Simulation summary

rhombohedral SnSe2 (R-3m) by LDA (remark: doubtful: the gap is so narrow that the bands may be crossed or inverted) → theoretical E_g^dir 0.385 eV [measured: SnSe2 (CdI2 type, P-3m1): smallest direct gap 1.62 eV (single crystal, 300 K, forbidden direct transitions, optical absorption edge)]
ZrS2 (R-3m) by HSEsol → theoretical E_g^dir 2.409 eV
rock-salt BaTe (Fm-3m), -1.5% biaxial strain in the (001) plane by HSE06 → theoretical E_g^dir 2.675 eV
HfSnS4 (C2/c) by r2SCAN → theoretical E_g^dir 1.171 eV
orthorhombic Sc3In2YN6 (Amm2) by DD-r²SCANH+SOC → theoretical E_g^dir 1.693 eV
tetragonal Al3AsSb2 (I-4m2), -2.4% biaxial strain in the (001) plane by HSE06 → theoretical E_g^dir 1.613 eV
orthorhombic KTe (Pbam) by HSE06 → theoretical E_g^dir 1.571 eV
tetragonal CaSiN2 (I-42d), at 15 GPa by PBEsol → theoretical E_g^dir 3.947 eV [measured: CaSiN2 (orthorhombic, Pbca) at ambient pressure: optical gap 4.16 eV (approximate value, diffuse reflection spectrum)]
Mg2ZnO3 (Cc), +2.4% biaxial strain in the (001) plane, other dimensions held by HSE06 → theoretical E_g^dir 3.879 eV
tetragonal BaBe2PAs (I4mm) by MN12-SX → theoretical E_g^dir 0.534 eV
tetragonal RbLiCdS2 (I-4m2) by HSE06 → theoretical E_g^dir 3.047 eV
tetragonal perovskite KNbO3, +1% uniaxial strain along [001] by LDA (VWN) → theoretical E_g^dir 2.438 eV
rhombohedral ordered AlP0.25As0.5Sb0.25 (R3m), at 6 GPa by HSE12s → theoretical E_g^dir 1.523 eV
tetragonal Sr2IrH5 (I4mm), +3.6% uniaxial strain along [001], other dimensions held by HSE06 → theoretical E_g^dir 1.307 eV, strain energy E_s 5.202 meV/atom, uniaxial normal stress (compression negative) 3.266 GPa
monoclinic SrPbC4N4S4 (C2), on the lattice of BaPbC4N4S4 by PBEsol → theoretical E_g^dir 2.876 eV
tetragonal KNaZnTe2 (I-4m2) by evGW0@r²SCAN → theoretical E_g^dir 2.285 eV
LuH2I (R-3m) by HSE06+D3(BJ) → theoretical E_g^dir 2.715 eV, hole effective mass (harmonic mean over directions) 0.366 m_e, Voigt–Reuss–Hill shear modulus 29.73 GPa, VRH-averaged elastic modulus E 73.23 GPa, elastic stiffness coefficient c11 142.2 GPa, elastic stiffness coefficient c12 32.37 GPa
cubic NaLaAuAs (F-43m) by HSEsol → theoretical E_g^dir 0.861 eV
trigonal Ba2CaH6 (P-3m1) by revTPSS → theoretical E_g^dir 2.879 eV
orthorhombic SrSn3Se4 (Cmmm) by HSE06 → theoretical E_g^dir 0.204 eV
tetragonal GaAl2P2Sb (I-4m2), +1% biaxial strain in the (001) plane by MS2 → theoretical E_g^dir 1.407 eV
ZrGeO4 (I41/a), +1.5% biaxial strain in the (001) plane by HSE06 → theoretical E_g^dir 5.685 eV
tetragonal ordered Cs0.5K0.5CaAs (P4mm) by PBEsol → theoretical E_g^dir 1.518 eV
monoclinic AlCl2I (C2/m), on the lattice of GaCl2I by CAM-B3LYP → theoretical E_g^dir 7.829 eV